First-principles data

Calculations on a Ga atom (bonded to 4 O; 2.71 Å from the defect) at an O vacancy (charge +2; the missing O was bonded to 3 Ga; nearest metals Ga at 1.7 Å, Ga at 2.1 Å, Ga at 2.7 Å, Ga at 2.7 Å and In at 3.3 Å) in a-InGaZnO<sub>4</sub> (cooling rate 3 K/ps) with LAK on r²SCAN geometries (remark: such values missed their lab check; a learned potential made the glass; includes a lasting rearrangement of the glass) yield a ⁷¹Ga quadrupolar coupling constant C_Q of 20.2 MHz.